Simulation summary

| compound | space group | case | method | remark | maximum zone-center phonon frequency (no LO-TO splitting) [cm-1] |
|---|---|---|---|---|---|
| Sc2AlF9 | P-3m1, #164 | - | DFT-PBEsol | without LO-TO splitting | 686 |
| Sc2AgGa3 | Pmm2, #25 | under an applied pressure of 4 GPa | DFT-r2SCAN | without LO-TO splitting | 263 |
| Pt5In | P-62m | - | DFT-r2SCAN | without LO-TO splitting | 175 |
| SrAu2Sn2 | I4/mmm | - | optPBE-vdW | without LO-TO splitting | 130 |